First-principles data

MgSnN₂(100) surface (Pna2₁), slab thickness = 14.8 Å
functional: HSE06 hybrid DFT
conduction band minimum below the vacuum level: 4.01 eV

SrV₃O₈(110) surface (C2/m), slab thickness = 9.3 Å
functional: SOGGA
conduction band minimum below the vacuum level: 4.54 eV

Mg2BiN (R-3m), (11-20) surface, 6.6 Å film
functional: DFT (PBEsol)
conduction band minimum below the vacuum level: 3.70 eV

ZrSn₄S₁₀ (C2/m), ultrathin sheet, 2 monolayers
functional: DFT-LDA
conduction band minimum below the vacuum level: 5.97 eV